Relaxed structures from a DFT study of Ti on Si's site at the perfect screw dislocation in Si (Fd-3m)

They can include metastable forms and reference structures, such as a clean host or a free molecule. Learned potentials proposed many of the starting structures, and made any amorphous part.

The defect in the dipole's cell (Si575Ti, charge +2), relaxed in r2SCAN:
576
Lattice="20.3435 -18.8596 1.9249 19.8426 18.8596 -1.9245 0 0 15.3992" pbc="T T T"
Si 28.894 9.811 -0.953
Si 13.278 8.982 -0.72
Si 26.66 9.063 -0.74
Si 13.274 6.62 -0.641
Si 15.5 9.775 -0.566
Si 24.411 13.011 -0.579
Si 17.765 5.877 -0.467
Si 24.447 5.917 -0.533
Si 19.983 6.681 -0.453
Si 19.974 9.041 -0.501
Si 22.196 9.844 -0.54
Si 15.497 12.136 -0.54
Si 22.188 12.205 -0.49
Si 17.717 12.935 -0.459
Si 17.793 3.52 -0.32
Si 17.697 15.293 -0.325
Si 19.908 16.105 -0.3
Si 13.572 -0.453 0.049
Si 15.738 0.361 -0.027
Si 32.47 0.353 -0.036
Si 39.036 0.384 -0.002
Si 19.836 18.458 -0.049
Si 26.684 -0.37 0.056
Si 5.59 0.441 0.08
Si 24.656 -3.508 0.399
Si 13.505 -2.813 0.364
Si 28.778 0.553 0.435
Si 5.483 2.785 0.359
Si 34.531 3.481 0.402
Si 26.875 -2.695 0.538
Si 32.316 2.676 0.543
Si 11.318 -3.703 0.647
Si 7.715 3.508 0.609
Si 11.308 -6.023 0.723
Si 7.708 5.882 0.701
Si 29.152 -6.664 0.827
Si 30.015 6.672 0.857
Si 30.022 9.03 0.928
Si 9.055 -6.689 1.045
Si 9.923 6.65 1.043
Si 9.926 9.014 0.957
Si 31.366 -5.889 1.151
Si 31.371 -3.514 1.231
Si 27.762 6.015 1.179
Si 12.16 9.76 1.171
Si 25.549 9.849 1.231
Si 12.204 2.677 1.347
Si 27.746 3.699 1.258
Si 14.409 5.845 1.329
Si 25.545 12.214 1.295
Si 6.762 -2.664 1.379
Si 16.631 6.644 1.433
Si 23.329 6.703 1.402
Si 16.624 9.004 1.376
Si 23.321 9.063 1.367
Si 18.845 9.805 1.423
Si 14.381 12.909 1.379
Si 4.542 -3.484 1.498
Si 33.597 -2.793 1.519
Si 25.57 2.794 1.545
Si 14.425 3.485 1.488
Si 21.108 5.904 1.479
Si 18.835 12.164 1.464
Si 21.054 12.968 1.457
Si 10.286 -0.549 1.608
Si 18.92 2.736 1.638
Si 21.132 3.545 1.618
Si 21.025 15.324 1.601
Si 33.536 -0.451 1.871
Si 23.341 -0.38 1.937
Si 2.185 0.415 1.903
Si 12.408 0.353 1.886
Si 18.993 0.384 1.911
Si 25.503 0.437 1.877
Si 35.737 0.362 1.93
Si 16.786 -0.43 1.958
Si 6.669 -0.339 2.029
Si 19.15 -16.123 2.184
Si 21.361 -15.309 2.202
Si 21.286 -3.539 2.211
Si 16.835 -2.786 2.191
Si 21.345 -12.952 2.337
Si 19.092 -6.698 2.343
Si 14.622 -3.588 2.294
Si 23.497 -2.724 2.259
Si 35.664 2.708 2.277
Si 4.356 3.572 2.285
Si 16.884 -12.218 2.381
Si 23.564 -12.15 2.41
Si 16.879 -9.858 2.432
Si 23.566 -9.791 2.441
Si 19.1 -9.057 2.387
Si 14.633 -5.946 2.426
Si 21.311 -5.895 2.352
Si 14.664 -13.018 2.477
Si 25.794 -6.63 2.51
Si 10.155 -2.773 2.515
Si 12.416 -9.093 2.629
Si 25.786 -8.985 2.576
Si 12.418 -6.743 2.635
Si 28.047 -3.492 2.57
Si 31.16 3.498 2.576
Si 28.029 -5.861 2.691
Si 8.809 2.865 2.656
Si 31.155 5.859 2.711
Si 8.705 0.56 2.933
Si 28.772 0.599 2.898
Si 28.896 9.833 2.905
Si 7.936 -5.867 3.036
Si 11.057 5.845 3.035
Si 32.512 -6.748 3.075
Si 28.907 2.905 3.106
Si 13.281 8.984 3.14
Si 26.66 9.089 3.143
Si 7.945 -3.497 3.155
Si 30.258 -2.76 3.168
Si 11.058 3.479 3.182
Si 13.283 6.624 3.218
Si 26.657 6.737 3.156
Si 24.44 5.937 3.33
Si 19.971 9.034 3.347
Si 15.503 9.776 3.287
Si 22.194 9.835 3.307
Si 15.498 12.135 3.318
Si 24.409 12.998 3.259
Si 34.718 -3.594 3.437
Si 17.759 5.869 3.382
Si 19.98 6.674 3.395
Si 22.187 12.195 3.356
Si 17.716 12.938 3.398
Si 36.928 -2.787 3.543
Si 3.39 -2.717 3.479
Si 15.568 2.702 3.474
Si 17.786 3.51 3.529
Si 24.454 3.581 3.463
Si 17.692 15.296 3.537
Si 22.247 2.77 3.568
Si 19.901 16.107 3.56
Si 3.227 -0.378 3.824
Si 36.894 -0.434 3.805
Si 26.755 -0.334 3.761
Si 15.617 0.357 3.84
Si 22.29 0.42 3.847
Si 39.089 0.383 3.844
Si 13.389 -0.456 3.935
Si 20.105 -0.4 3.867
Si 5.396 0.434 3.9
Si 32.518 0.364 3.88
Si 19.816 18.456 3.851
Si 22.489 -16.094 4.103
Si 18.034 -15.343 4.145
Si 17.957 -3.567 4.13
Si 20.168 -2.754 4.109
Si 30.401 -0.549 4.107
Si 24.642 -3.489 4.241
Si 13.494 -2.803 4.214
Si 5.465 2.792 4.212
Si 18.011 -12.985 4.286
Si 24.685 -12.934 4.336
Si 20.229 -12.18 4.273
Si 20.224 -9.821 4.314
Si 15.759 -6.724 4.339
Si 22.441 -6.658 4.3
Si 17.976 -5.924 4.263
Si 34.528 3.489 4.26
Si 13.543 -12.238 4.446
Si 15.761 -9.083 4.373
Si 22.445 -9.018 4.353
Si 24.662 -5.852 4.393
Si 26.859 -2.668 4.352
Si 32.309 2.688 4.403
Si 26.908 -12.153 4.505
Si 13.542 -9.884 4.511
Si 26.91 -9.799 4.515
Si 11.261 -3.525 4.462
Si 7.652 3.68 4.495
Si 11.269 -5.9 4.559
Si 7.665 5.998 4.567
Si 29.149 -6.693 4.673
Si 30.024 6.663 4.699
Si 29.139 -9.05 4.754
Si 9.928 9.015 4.807
Si 30.023 9.024 4.772
Si 9.052 -6.664 4.905
Si 9.918 6.659 4.889
Si 31.401 -6.028 4.983
Si 31.42 -3.708 5.026
Si 27.797 5.924 5.035
Si 12.162 9.752 5.041
Si 27.799 3.564 5.118
Si 25.532 9.877 5.09
Si 6.772 -2.696 5.199
Si 12.213 2.648 5.226
Si 14.407 5.834 5.187
Si 16.626 8.999 5.228
Si 23.315 9.068 5.223
Si 25.53 12.231 5.154
Si 14.379 12.909 5.238
Si 4.549 -3.503 5.335
Si 14.432 3.469 5.347
Si 21.102 5.908 5.333
Si 16.631 6.638 5.285
Si 23.32 6.709 5.262
Si 18.849 9.803 5.273
Si 18.842 12.163 5.313
Si 21.063 12.97 5.305
Si 33.598 -2.815 5.362
Si 25.584 2.795 5.387
Si 21.039 15.328 5.448
Si 8.686 0.53 5.455
Si 18.917 2.738 5.49
Si 21.128 3.55 5.474
Si 33.662 -0.46 5.72
Si 6.565 -0.373 5.733
Si 25.669 0.449 5.688
Si 16.799 -0.429 5.771
Si 23.458 -0.37 5.777
Si 2.182 0.411 5.815
Si 18.995 0.386 5.754
Si 35.824 0.354 5.779
Si 12.302 0.323 5.88
Si 19.166 -16.125 6.035
Si 16.834 -2.783 6.035
Si 21.375 -15.316 6.052
Si 14.621 -3.59 6.141
Si 21.294 -3.529 6.065
Si 23.508 -2.716 6.113
Si 35.676 2.697 6.12
Si 4.35 3.569 6.144
Si 21.353 -12.959 6.187
Si 16.887 -12.212 6.234
Si 19.103 -9.051 6.24
Si 19.097 -6.692 6.197
Si 21.316 -5.887 6.204
Si 14.667 -13.012 6.335
Si 23.571 -12.158 6.26
Si 16.882 -9.853 6.285
Si 23.565 -9.802 6.29
Si 14.636 -5.947 6.268
Si 25.79 -9.022 6.419
Si 12.412 -6.728 6.439
Si 25.785 -6.661 6.35
Si 28.006 -3.518 6.378
Si 8.817 2.753 6.363
Si 31.143 3.491 6.438
Si 12.412 -9.085 6.453
Si 28.009 -5.882 6.528
Si 10.165 -2.883 6.508
Si 30.388 -0.599 6.588
Si 31.145 5.858 6.562
Si 10.265 -0.577 6.783
Si 28.895 9.819 6.752
Si 7.919 -5.861 6.896
Si 30.254 -2.905 6.856
Si 11.04 5.844 6.88
Si 32.513 -6.762 6.955
Si 7.915 -3.495 7.035
Si 28.921 2.808 7.028
Si 11.027 3.476 7.004
Si 26.658 6.737 6.969
Si 13.28 8.972 6.999
Si 26.658 9.084 6.973
Si 13.275 6.613 7.07
Si 15.502 9.771 7.138
Si 24.413 13.01 7.124
Si 17.765 5.877 7.236
Si 24.447 5.929 7.177
Si 19.974 9.041 7.201
Si 22.196 9.844 7.163
Si 15.5 12.13 7.167
Si 22.189 12.205 7.212
Si 17.719 12.933 7.245
Si 34.705 -3.593 7.293
Si 3.413 -2.721 7.322
Si 15.584 2.707 7.333
Si 24.469 3.571 7.314
Si 19.983 6.682 7.25
Si 36.911 -2.785 7.404
Si 22.258 2.768 7.415
Si 17.795 3.521 7.384
Si 17.697 15.29 7.38
Si 19.907 16.104 7.403
Si 32.382 0.29 7.593
Si 3.366 -0.377 7.684
Si 20.125 -0.396 7.714
Si 26.685 -0.375 7.707
Si 36.817 -0.439 7.722
Si 15.739 0.364 7.679
Si 22.346 0.417 7.686
Si 39.019 0.376 7.728
Si 19.836 18.456 7.663
Si 13.573 -0.451 7.752
Si 5.591 0.44 7.782
Si 28.8 0.569 7.808
Si 22.481 -16.095 7.97
Si 18.039 -15.343 7.991
Si 17.957 -3.558 7.98
Si 20.172 -2.75 7.962
Si 18.014 -12.987 8.134
Si 20.23 -12.182 8.119
Si 22.44 -6.664 8.148
Si 17.974 -5.918 8.114
Si 24.648 -3.507 8.087
Si 13.506 -2.811 8.065
Si 5.482 2.785 8.061
Si 34.52 3.458 8.098
Si 24.684 -12.935 8.198
Si 20.225 -9.824 8.162
Si 15.758 -9.08 8.224
Si 22.445 -9.022 8.201
Si 15.753 -6.72 8.191
Si 24.661 -5.867 8.236
Si 26.867 -2.706 8.212
Si 32.305 2.628 8.218
Si 13.533 -12.227 8.297
Si 11.319 -3.7 8.348
Si 7.714 3.509 8.31
Si 26.899 -12.138 8.404
Si 13.53 -9.862 8.358
Si 26.903 -9.79 8.391
Si 11.31 -6.019 8.425
Si 7.708 5.883 8.403
Si 29.136 -6.693 8.515
Si 29.138 -9.052 8.606
Si 30.028 6.67 8.554
Si 30.027 9.03 8.628
Si 9.056 -6.682 8.748
Si 9.923 6.651 8.745
Si 9.924 9.015 8.66
Si 31.366 -5.972 8.827
Si 31.394 -3.628 8.832
Si 27.781 3.684 8.937
Si 27.779 6.005 8.874
Si 12.154 9.773 8.884
Si 25.549 9.851 8.945
Si 12.203 2.678 9.048
Si 14.408 5.846 9.038
Si 25.546 12.216 9.002
Si 6.763 -2.664 9.079
Si 16.63 6.644 9.135
Si 23.329 6.707 9.11
Si 16.625 9.004 9.08
Si 23.321 9.066 9.072
Si 18.846 9.805 9.124
Si 14.376 12.916 9.079
Si 4.544 -3.485 9.2
Si 33.571 -2.8 9.213
Si 25.605 2.801 9.244
Si 14.423 3.486 9.192
Si 21.109 5.905 9.182
Si 18.837 12.163 9.166
Si 21.055 12.968 9.158
Si 10.284 -0.548 9.306
Si 18.924 2.737 9.342
Si 21.137 3.546 9.324
Si 21.027 15.324 9.301
Si 33.312 -0.478 9.632
Si 2.185 0.415 9.608
Si 12.405 0.354 9.586
Si 19.001 0.385 9.618
Si 25.657 0.45 9.612
Si 16.791 -0.429 9.66
Si 23.453 -0.366 9.672
Si 6.673 -0.339 9.729
Si 35.584 0.325 9.651
Si 19.141 -16.13 9.896
Si 21.354 -15.314 9.909
Si 21.304 -3.531 9.917
Si 16.838 -2.785 9.893
Si 21.34 -12.958 10.041
Si 19.098 -6.696 10.044
Si 14.624 -3.587 9.995
Si 23.524 -2.719 9.966
Si 35.619 2.674 9.988
Si 4.357 3.574 9.987
Si 16.879 -12.226 10.081
Si 23.559 -12.156 10.112
Si 16.878 -9.863 10.133
Si 23.56 -9.798 10.142
Si 19.1 -9.058 10.088
Si 14.635 -5.945 10.127
Si 21.318 -5.89 10.053
Si 14.657 -13.034 10.174
Si 25.78 -6.643 10.203
Si 28.039 -3.53 10.224
Si 10.155 -2.772 10.215
Si 29.112 0.532 10.224
Si 12.419 -9.092 10.331
Si 25.779 -8.996 10.274
Si 12.42 -6.742 10.336
Si 31.18 3.468 10.266
Si 28.013 -5.89 10.38
Si 8.81 2.868 10.356
Si 31.158 5.836 10.406
Si 30.268 -2.736 10.625
Si 8.708 0.562 10.633
Si 28.898 9.826 10.606
Si 7.936 -5.866 10.739
Si 11.057 5.85 10.737
Si 32.499 -6.729 10.792
Si 28.943 2.816 10.756
Si 13.275 9 10.849
Si 26.668 9.067 10.846
Si 7.946 -3.497 10.857
Si 11.058 3.483 10.882
Si 13.28 6.636 10.923
Si 26.674 6.705 10.861
Si 24.449 5.928 11.03
Si 19.971 9.035 11.048
Si 15.501 9.782 10.988
Si 22.193 9.837 11.009
Si 15.494 12.141 11.016
Si 24.409 13.001 10.962
Si 34.706 -3.587 11.132
Si 17.758 5.87 11.082
Si 19.978 6.676 11.095
Si 22.187 12.197 11.058
Si 17.714 12.941 11.095
Si 36.917 -2.785 11.242
Si 3.393 -2.717 11.179
Si 15.567 2.699 11.172
Si 17.783 3.511 11.228
Si 24.474 3.571 11.163
Si 17.69 15.299 11.231
Si 22.261 2.766 11.268
Si 19.901 16.108 11.256
Si 3.236 -0.376 11.522
Si 36.84 -0.431 11.491
Si 26.957 -0.349 11.525
Si 15.61 0.355 11.535
Si 22.325 0.415 11.548
Si 39.053 0.381 11.536
Si 19.82 18.459 11.528
Si 13.383 -0.458 11.632
Si 20.128 -0.402 11.563
Si 5.403 0.437 11.599
Si 32.021 0.187 11.661
Si 22.489 -16.094 11.806
Si 17.999 -15.365 11.85
Si 17.961 -3.568 11.83
Si 20.175 -2.756 11.81
Si 13.491 -2.804 11.913
Si 5.47 2.796 11.912
Si 17.994 -13.003 11.989
Si 24.687 -12.931 12.037
Si 20.216 -12.19 11.974
Si 20.219 -9.828 12.015
Si 15.759 -6.728 12.039
Si 22.444 -6.659 12.002
Si 17.978 -5.927 11.963
Si 24.657 -3.494 11.952
Si 26.899 -2.695 12.048
Si 34.449 3.424 11.965
Si 13.541 -12.251 12.144
Si 15.758 -9.089 12.073
Si 22.443 -9.021 12.054
Si 24.671 -5.857 12.096
Ti 29.607 -0.895 12.148
Si 32.218 2.571 12.127
Si 26.91 -12.146 12.207
Si 13.541 -9.895 12.211
Si 26.912 -9.79 12.216
Si 11.258 -3.526 12.162
Si 7.656 3.686 12.195
Si 11.268 -5.902 12.26
Si 7.669 6.006 12.267
Si 29.142 -6.675 12.367
Si 30.025 6.637 12.397
Si 29.142 -9.036 12.455
Si 9.929 9.032 12.508
Si 30.021 9.004 12.47
Si 9.052 -6.669 12.605
Si 9.921 6.672 12.589
Si 31.364 -5.92 12.665
Si 31.38 -3.556 12.676
Si 27.816 5.844 12.728
Si 12.15 9.808 12.734
Si 27.839 3.452 12.828
Si 25.535 9.87 12.785
Si 6.772 -2.695 12.899
Si 12.213 2.648 12.924
Si 14.408 5.833 12.883
Si 16.625 9.002 12.925
Si 23.316 9.065 12.92
Si 25.532 12.226 12.852
Si 14.373 12.926 12.93
Si 4.55 -3.501 13.036
Si 14.432 3.468 13.045
Si 21.102 5.907 13.029
Si 16.63 6.64 12.984
Si 23.321 6.705 12.957
Si 18.848 9.805 12.972
Si 18.841 12.165 13.01
Si 21.061 12.972 13.004
Si 33.591 -2.776 13.052
Si 25.598 2.761 13.084
Si 21.038 15.331 13.145
Si 8.688 0.532 13.154
Si 18.915 2.737 13.184
Si 21.127 3.549 13.166
Si 6.568 -0.371 13.433
Si 33.55 -0.417 13.364
Si 18.983 0.383 13.435
Si 25.72 0.416 13.4
Si 16.79 -0.434 13.459
Si 23.484 -0.381 13.48
Si 2.186 0.414 13.503
Si 35.749 0.357 13.451
Si 12.3 0.323 13.579
Si 19.154 -16.128 13.732
Si 16.83 -2.787 13.73
Si 21.367 -15.317 13.75
Si 14.617 -3.594 13.838
Si 21.299 -3.535 13.765
Si 23.517 -2.724 13.822
Si 35.657 2.697 13.814
Si 4.354 3.574 13.841
Si 21.351 -12.958 13.886
Si 16.858 -12.241 13.935
Si 19.092 -9.064 13.94
Si 19.093 -6.701 13.897
Si 21.314 -5.894 13.905
Si 14.631 -13.06 14.037
Si 23.572 -12.154 13.96
Si 16.869 -9.874 13.985
Si 23.57 -9.795 13.991
Si 14.632 -5.952 13.967
Si 25.798 -9.009 14.121
Si 12.408 -6.736 14.137
Si 25.799 -6.644 14.059
Si 28.045 -3.48 14.107
Si 8.819 2.755 14.062
Si 12.408 -9.096 14.152
Si 28.028 -5.857 14.233
Si 10.163 -2.883 14.207
Si 31.109 3.464 14.154
Si 31.13 5.836 14.273
Si 10.265 -0.576 14.484
Si 32.486 -6.682 14.647
Si 7.919 -5.862 14.595
Si 30.282 -2.779 14.592
Si 30.426 -0.43 14.57
Si 11.041 5.846 14.576
Si 26.664 6.709 14.65
Si 7.914 -3.496 14.734
Si 11.028 3.478 14.703
Si 28.912 2.74 14.816
Si 34.7 -3.579 14.978
Si 3.412 -2.718 15.02
Si 15.583 2.704 15.029
Si 24.464 3.558 15.002
Si 36.911 -2.78 15.096
Si 22.248 2.764 15.106
Si 3.365 -0.374 15.378
Si 20.092 -0.404 15.391
Si 36.84 -0.429 15.363
Si 22.3 0.411 15.351
Si 22.484 -16.091 15.664
Si 18.025 -15.346 15.686
Si 17.949 -3.565 15.675
Si 20.162 -2.756 15.654
Si 18.008 -12.99 15.831
Si 20.226 -12.184 15.816
Si 17.967 -5.925 15.811
Si 24.689 -12.929 15.896
Si 20.223 -9.826 15.861
Si 15.75 -9.089 15.923
Si 22.444 -9.023 15.901
Si 15.747 -6.727 15.889
Si 22.441 -6.665 15.85
Si 24.663 -5.865 15.943
Si 13.518 -12.243 15.998
Si 26.904 -12.129 16.104
Si 13.523 -9.875 16.057
Si 26.911 -9.778 16.093
Si 29.145 -9.03 16.308
